{"compound": "aminated m-HfO2(001) surface with bridging NH2 and bridging OH coverages of 3.8 and 3.8 nm⁻², respectively", "system": "surface Hf atom (bonded to 6 O, and to O of the adsorbate; 1.6 Å below the adsorbate-free surface's top heavy atom) beside reacted CoCp(CO)2 (turned into C7H7CoNO2 (with NH2 from the slab, on Hf)), adsorbed at a surface density of 0.95 × 10¹⁴ per cm²", "method": "r2SCAN on r2SCAN+rVV10 geometries", "remark": "the surface is metastable, as it has a lower form; other products may be lower; less sure, as electrons probably drifted into a level that the hole pulls down", "q_Bader(Hf) with the core hole (hole charge included) [e]": 2.76}